{"compound": "TiNb2Ge6", "space_group": "C222, #21", "method": "DFT (r2SCAN)", "titanium 3d density of states at the Fermi energy per eV per titanium atom": 0.51, "niobium 4d density of states at the Fermi energy per eV per niobium atom": 0.49, "germanium 4s density of states at the Fermi energy per eV per germanium atom": 0.013, "germanium 4p density of states at the Fermi energy per eV per germanium atom": 0.082}